| Compound | Symmetry | Theory | Remark | Result |
|---|---|---|---|---|
| BiTiNbO6 | P1 | r2SCAN meta-GGA | signs depend on the cell's orientation | e21 0.19 C m⁻²; e22 1.06 C m⁻²; e23 0.24 C m⁻²; e24 -0.55 C m⁻²; e25 0.18 C m⁻²; e26 -0.09 C m⁻² |
| Fe₃Al₂Si₃O₁₂ | #9 | r2SCAN+U and HSE06 | signs depend on the cell's orientation | e11 0.12 C m⁻²; e12 -0.01 C m⁻²; e13 0.10 C m⁻²; e15 0.12 C m⁻²; e24 0.00 C m⁻²; e26 0.02 C m⁻² |
| RhPSe | P213 | r2SCAN meta-GGA | signs depend on the cell's orientation | e14 0.16 C m⁻² |
| Zn₃InAlSe₆ | #146 | r2SCAN+rVV10 and r2SCAN | signs depend on the cell's orientation | e11 0.08 C m⁻²; e14 0.03 C m⁻²; e15 -0.11 C m⁻²; e22 -0.02 C m⁻²; e31 -0.10 C m⁻²; e33 0.10 C m⁻² |
| Ba6Nb2O11 | P1 | r2SCAN meta-GGA | signs depend on the cell's orientation | e11 0.15 C m⁻²; e12 -0.09 C m⁻²; e13 -0.01 C m⁻²; e14 0.00 C m⁻²; e15 0.03 C m⁻²; e16 0.09 C m⁻² |
| InAl₂P₃ | #9 | r2SCAN meta-GGA | signs depend on the cell's orientation | e31 -0.01 C m⁻²; e32 0.00 C m⁻²; e33 0.02 C m⁻²; e35 0.00 C m⁻² |
| Ag2CdSiS4 | I-42m | r2SCAN meta-GGA | signs depend on the cell's orientation | e14 -0.33 C m⁻²; e36 -0.27 C m⁻² |
| BaMnF₄ | #36 | PBEsol+U | signs depend on the cell's orientation | e15 0.00 C m⁻²; e24 0.47 C m⁻²; e31 0.05 C m⁻²; e32 -0.07 C m⁻²; e33 -0.46 C m⁻² |
| Ag2AlSbS4 | P1 | r2SCAN meta-GGA | signs depend on the cell's orientation | e21 0.07 C m⁻²; e22 -0.43 C m⁻²; e23 -0.05 C m⁻²; e24 -0.37 C m⁻²; e25 -0.18 C m⁻²; e26 -0.35 C m⁻² |
| YScO₂S | #99 | r2SCAN meta-GGA | signs depend on the cell's orientation | e15 0.17 C m⁻²; e31 0.13 C m⁻²; e33 0.43 C m⁻² |
| CaLaFeWO6 | P1 | r2SCAN+U and HSE06 | signs depend on the cell's orientation | e31 -0.08 C m⁻²; e32 0.02 C m⁻²; e33 0.15 C m⁻²; e34 -0.01 C m⁻²; e35 0.21 C m⁻²; e36 -0.12 C m⁻² |
| Ag₂ScInS₄ | #82 | r2SCAN meta-GGA | signs depend on the cell's orientation | e14 0.27 C m⁻²; e15 -0.01 C m⁻²; e31 -0.01 C m⁻²; e36 0.20 C m⁻² |
| Hg₄OF₆ | #186 | r2SCAN meta-GGA | signs depend on the cell's orientation | e15 0.31 C m⁻²; e31 0.35 C m⁻²; e33 0.00 C m⁻² |
| La3AuSnS7 | P63 | r2SCAN meta-GGA | signs depend on the cell's orientation | e14 0.07 C m⁻²; e15 0.15 C m⁻²; e31 0.37 C m⁻²; e33 -0.97 C m⁻² |
| InGeSbO6 | P42nm | r2SCAN meta-GGA | signs depend on the cell's orientation | e15 0.13 C m⁻²; e31 0.04 C m⁻²; e33 -0.04 C m⁻² |
| ZnFeO(PO4) | Cc | r2SCAN+U and HSE06 | signs depend on the cell's orientation | e11 0.26 C m⁻²; e12 0.27 C m⁻²; e13 0.71 C m⁻²; e15 -0.38 C m⁻²; e24 0.13 C m⁻²; e26 -0.08 C m⁻² |
| Sr₁₄Sn₃As₁₂ | #146 | r2SCAN+rVV10 and r2SCAN | signs depend on the cell's orientation | e11 0.04 C m⁻²; e14 -0.01 C m⁻²; e15 -0.11 C m⁻²; e22 0.14 C m⁻²; e31 -0.02 C m⁻²; e33 -0.52 C m⁻² |
| La₆ZnGe₂S₁₄ | #143 | r2SCAN meta-GGA | signs depend on the cell's orientation | e11 0.10 C m⁻²; e14 0.01 C m⁻²; e15 0.14 C m⁻²; e22 0.10 C m⁻²; e31 0.29 C m⁻²; e33 -0.95 C m⁻² |
| GaSe2 | P1 | r2SCAN+rVV10 and r2SCAN | signs depend on the cell's orientation | e31 -0.16 C m⁻²; e32 -0.68 C m⁻²; e33 -0.33 C m⁻²; e34 0.21 C m⁻²; e35 0.08 C m⁻²; e36 -0.16 C m⁻² |
| Sr₃CaMn₂O₈ | #99 | r2SCAN+U and HSE06 | signs depend on the cell's orientation | e15 0.30 C m⁻²; e31 -0.04 C m⁻²; e33 -0.25 C m⁻² |
| MgGaON | #29 | r2SCAN meta-GGA | signs depend on the cell's orientation | e15 0.42 C m⁻²; e24 0.45 C m⁻²; e31 0.55 C m⁻²; e32 0.52 C m⁻²; e33 -1.23 C m⁻² |
| CuBSeS | #9 | r2SCAN meta-GGA | signs depend on the cell's orientation | e11 -0.14 C m⁻²; e12 -0.03 C m⁻²; e13 0.01 C m⁻²; e15 0.04 C m⁻²; e24 -0.03 C m⁻²; e26 0.04 C m⁻² |
| ZnGa2Te2Se2 | P1 | r2SCAN+rVV10 and r2SCAN | signs depend on the cell's orientation | e31 0.02 C m⁻²; e32 -0.02 C m⁻²; e33 0.00 C m⁻²; e34 0.03 C m⁻²; e35 0.03 C m⁻²; e36 -0.07 C m⁻² |
| Cu₂GeO₃ | #9 | r2SCAN meta-GGA | signs depend on the cell's orientation | e31 0.02 C m⁻²; e32 0.11 C m⁻²; e33 0.26 C m⁻²; e35 0.21 C m⁻² |
| GaPO₂S₂ | #5 | r2SCAN meta-GGA | signs depend on the cell's orientation | e34 -0.09 C m⁻²; e36 -0.08 C m⁻² |
| Ga₂GeO₄ | #40 | r2SCAN meta-GGA | signs depend on the cell's orientation | e15 0.00 C m⁻²; e24 0.49 C m⁻²; e31 0.47 C m⁻²; e32 0.67 C m⁻²; e33 0.47 C m⁻² |
| La4MnOSe6 | P63mc | r2SCAN and HSE06 | signs depend on the cell's orientation | e15 -0.46 C m⁻²; e31 -0.06 C m⁻²; e33 -0.56 C m⁻² |
| Sc₂HfVO₆ | #146 | r2SCAN+U and HSE06 | signs depend on the cell's orientation | e11 0.17 C m⁻²; e14 0.16 C m⁻²; e15 -0.18 C m⁻²; e22 -0.07 C m⁻²; e31 -0.09 C m⁻²; e33 0.14 C m⁻² |
| Pb3TiO5 | P21 | r2SCAN meta-GGA | signs depend on the cell's orientation | e34 -0.33 C m⁻²; e36 0.03 C m⁻² |
| Na₂PtSe₂ | #36 | r2SCAN meta-GGA | signs depend on the cell's orientation | e15 -0.02 C m⁻²; e24 -0.04 C m⁻²; e31 0.04 C m⁻²; e32 0.08 C m⁻²; e33 0.14 C m⁻² |
| Nb₂P₄O₁₅ | #4 | r2SCAN meta-GGA | signs depend on the cell's orientation | e34 0.05 C m⁻²; e36 -0.04 C m⁻² |
| AgGaGeO₄ | #82 | r2SCAN meta-GGA | signs depend on the cell's orientation | e14 -0.19 C m⁻²; e15 -0.17 C m⁻²; e31 -0.25 C m⁻²; e36 -0.39 C m⁻² |